With transition-state theory on r²SCAN+rVV10, we obtain for the reaction Si-Si + CH3OH → Si-OCH3 + H-Si of one molecule with one Si-Si bond in hydrogenated amorphous silicon-carbon alloy (a-SiC:H) with 42 at.% H (model composition Si₄₀C₄₄H₆₀) (cleaving one typical 2.47 Å bond, attacked Si center with 3 C and 1 Si ligands, leaving Si with 3 C and 1 Si, angles to the bond at the leaving atom 94°, 119° and 126°) (remark: not checked against measurements; the glass is a bond-switching model; no tunnelling or back reaction) a log10 of the attempt frequency in s⁻¹ at 25 °C, including the zero-point energy factor of 15.2, a decadic logarithm of the rate coefficient in s⁻¹ for a molecule in the site neighbouring the bond at 400 °C of 7.1, a log10 of the number of reactions per bond per second at 400 °C when equilibrated with the gas at 1 bar of -18.3, a log10 of the attempt frequency in s⁻¹ at 400 °C, including the zero-point energy factor of 13.9, a decadic logarithm of the rate coefficient in s⁻¹ for a molecule in the site neighbouring the bond at 900 °C of 9.6 and a log10 of the number of reactions per bond per second at 900 °C when equilibrated with the gas at 1 bar of -9.0.